[WC] rock-salt LaS: formation energy from the elements = -2.25 eV per atom; vs observed: formation enthalpy = -109 kcal/mol (298 K)